Simulation summary

Laves phase KBi2, DFT-r2SCAN optimised crystal structure
functional: HSE06 + Boltzmann transport with a constant relaxation time
remark: the same calculation in r2SCAN missed its lab check on Hall coefficients for a constant mean free path; without dispersion, so weakly bound layers or chains may lie too far apart
low-field Hall coefficient R0 at T = 295 K: -0.726 ×10⁻¹⁰ m³/C

ZrOsGe in P-62m, DFT-r2SCAN optimised crystal structure
functional: LAK + Boltzmann transport with a constant relaxation time
remark: the same calculation in r2SCAN missed its lab check on Hall coefficients for a constant mean free path; a component's sign depends on the scattering that is assumed; so anisotropic that a polycrystal's value can lie far from the mean
ordinary Hall coefficient for B ∥ a and ωcτ ≪ 1 at 295 K (RH < 0 for electrons): 0.450 ×10⁻¹⁰ m³/C
low-field ordinary Hall coefficient RH at 295 K for B ∥ c: -15.7 ×10⁻¹⁰ m³/C
directional mean of the ordinary Hall coefficient for ωcτ ≪ 1 at 295 K (RH < 0 for electrons): -4.95 ×10⁻¹⁰ m³/C

IrSn2 in Fm-3m, DFT-r2SCAN optimised crystal structure
functional: PBEsol + Boltzmann transport with a constant mean free path
remark: the same calculation in r2SCAN missed its lab check
low-field Hall coefficient R0 at T = 295 K: 4.00 ×10⁻¹⁰ m³/C

Hg in R-3m, DFT-r2SCAN optimised crystal structure
functional: r²SCAN + Boltzmann transport with a constant mean free path
remark: this method missed its lab check; the lattice has imaginary phonons at 295 K in one or more functionals; the bands' parts of the mean Hall coefficient nearly cancel, so unequal scattering could change even its sign
ordinary Hall coefficient for B ∥ a and ωcτ ≪ 1 at 295 K (RH < 0 for electrons): -0.924 ×10⁻¹⁰ m³/C
low-field ordinary Hall coefficient RH at 295 K for B ∥ c: -0.733 ×10⁻¹⁰ m³/C
directional mean of the ordinary Hall coefficient for ωcτ ≪ 1 at 295 K (RH < 0 for electrons): -0.860 ×10⁻¹⁰ m³/C

WNiP in P-62m, DFT-r2SCAN optimised crystal structure
functional: r²SCAN + Boltzmann transport with a constant relaxation time
remark: this method missed its lab check on Hall coefficients for a constant mean free path
ordinary Hall coefficient for B ∥ a and ωcτ ≪ 1 at 295 K (RH < 0 for electrons): -9.14 ×10⁻¹⁰ m³/C
low-field ordinary Hall coefficient RH at 295 K for B ∥ c: -9.73 ×10⁻¹⁰ m³/C
directional mean of the ordinary Hall coefficient for ωcτ ≪ 1 at 295 K (RH < 0 for electrons): -9.33 ×10⁻¹⁰ m³/C

PtPb2 in I4/mcm, r2SCAN structure
functional: LAK + Boltzmann transport with a constant mean free path
remark: the same calculation in r2SCAN missed its lab check; the mean Hall coefficient's sign depends on the scattering that is assumed
ordinary Hall coefficient for B ∥ a and ωcτ ≪ 1 at 295 K (RH < 0 for electrons): 1.00 ×10⁻¹⁰ m³/C
low-field ordinary Hall coefficient RH at 295 K for B ∥ c: -0.813 ×10⁻¹⁰ m³/C
directional mean of the ordinary Hall coefficient for ωcτ ≪ 1 at 295 K (RH < 0 for electrons): 0.399 ×10⁻¹⁰ m³/C

CsCl-type LaTl in Pm-3m, DFT-r2SCAN optimised crystal structure
functional: HSE06 + Boltzmann transport with a constant mean free path
remark: the same calculation in r2SCAN missed its lab check; the mean Hall coefficient's sign depends on the scattering that is assumed
low-field Hall coefficient R0 at T = 295 K: 0.602 ×10⁻¹⁰ m³/C

NiAs-type RhBi, DFT-r2SCAN optimised crystal structure
functional: PBEsol + Boltzmann transport with a constant mean free path
remark: the same calculation in r2SCAN missed its lab check; the lattice has imaginary phonons at 295 K in one or more functionals; the mean Hall coefficient's sign depends on the scattering that is assumed
ordinary Hall coefficient for B ∥ a and ωcτ ≪ 1 at 295 K (RH < 0 for electrons): -0.113 ×10⁻¹⁰ m³/C
low-field ordinary Hall coefficient RH at 295 K for B ∥ c: 0.380 ×10⁻¹⁰ m³/C
directional mean of the ordinary Hall coefficient for ωcτ ≪ 1 at 295 K (RH < 0 for electrons): 0.051 ×10⁻¹⁰ m³/C

Ba2Cu3P4 in Ibam, r2SCAN cell and atomic positions, with b > a > c
functional: HSE06 + Boltzmann transport with a constant relaxation time
remark: the same calculation in r2SCAN missed its lab check on Hall coefficients for a constant mean free path
ordinary Hall coefficient for B ∥ a and ωcτ ≪ 1 at 295 K (RH < 0 for electrons): 8.04 ×10⁻¹⁰ m³/C
normal Hall coefficient at 295 K (low field along b, negative for n-type conduction): 10.8 ×10⁻¹⁰ m³/C
low-field ordinary Hall coefficient RH at 295 K for B ∥ c: 10.9 ×10⁻¹⁰ m³/C
directional mean of the ordinary Hall coefficient for ωcτ ≪ 1 at 295 K (RH < 0 for electrons): 9.94 ×10⁻¹⁰ m³/C

ZrCu4Ag in F-43m, r2SCAN structure
functional: HSE06 + Boltzmann transport with a constant relaxation time
remark: the same calculation in r2SCAN missed its lab check on Hall coefficients for a constant mean free path; the mean Hall coefficient's sign depends on the scattering that is assumed
low-field Hall coefficient R0 at T = 295 K: -1.51 ×10⁻¹⁰ m³/C

shandite-type Ni3Sn2S2 in R-3m, DFT-r2SCAN optimised crystal structure
functional: PBEsol + Boltzmann transport with a constant relaxation time
remark: the same calculation in r2SCAN missed its lab check on Hall coefficients for a constant mean free path
ordinary Hall coefficient for B ∥ a and ωcτ ≪ 1 at 295 K (RH < 0 for electrons): -13.2 ×10⁻¹⁰ m³/C
low-field ordinary Hall coefficient RH at 295 K for B ∥ c: -17.9 ×10⁻¹⁰ m³/C
directional mean of the ordinary Hall coefficient for ωcτ ≪ 1 at 295 K (RH < 0 for electrons): -14.8 ×10⁻¹⁰ m³/C

Pd2Si in P-62m, r2SCAN structure
functional: PBEsol + Boltzmann transport with a constant mean free path
remark: the same calculation in r2SCAN missed its lab check; the mean Hall coefficient's sign depends on the scattering that is assumed
ordinary Hall coefficient for B ∥ a and ωcτ ≪ 1 at 295 K (RH < 0 for electrons): 5.85 ×10⁻¹⁰ m³/C
low-field ordinary Hall coefficient RH at 295 K for B ∥ c: -4.89 ×10⁻¹⁰ m³/C
directional mean of the ordinary Hall coefficient for ωcτ ≪ 1 at 295 K (RH < 0 for electrons): 2.27 ×10⁻¹⁰ m³/C